Calculated properties

| formula | system | theory | remark | result |
|---|---|---|---|---|
| bimolecular gas-phase exchange TaBr5 + SiH(CH3)3 → TaHBr4 + SiBr(CH3)3 | - | PBE0-D3(BJ)//ωB97X-D3(BJ) | not checked against measurements | Δ‡H at 298 K (singlet PES, referenced to separated reactants) 34.7 kJ/mol |
| the gas-phase protolysis Ga(C2H5)3 + PH3 → Ga(C2H5)2(PH2) + C2H6 | - | PBE0-D3(BJ)//ωB97X-D3(BJ) | the same calculation in ωB97M-V missed its lab check on activation energies | Δ‡H at 298 K (singlet PES, referenced to separated reactants) 76.1 kJ/mol |
| gas-phase abstraction Co(acac)2 + Cl → Co(CH3C(O)CHC(CH2)O)(acac) + HCl | acac: acetylacetonate | ωB97M-V//ωB97X-D3(BJ) | this method missed its lab check on activation energies | activation enthalpy at 298 K (from separated reactants, quintet path) -10.4 kJ/mol |
| the gas-phase ligand exchange SiF4 + SiH2I2 → SiF3I + SiH2FI | - | CCSD(T)//ωB97X-D3(BJ) | not checked against measurements; its basis overbinds saddles with such heavy atoms, so the barrier is probably too low | Δ‡H at 298 K (singlet PES, referenced to separated reactants) 179.8 kJ/mol |